crystal & space group & theory & wavenumber of the lowest-lying optical phonon at the Brillouin zone centre (negative if imaginary) [cm⁻¹] \\
\hline
Be2Hg2STe3 & Pmm2 & HSE06 & 12.01 \\